Calculations on the transition state of the gas-phase ligand exchange NiH(tmeda)Cl + BH3 → NiH2(tmeda) + BH2Cl (singlet path; tmeda: tetramethylethylenediamine) with ωB97X-D3(BJ) yield a length of the developing boron–chlorine bond of 2.93 Å and a Mayer bond order (MBO) of the B–Cl bond being formed of 0.15.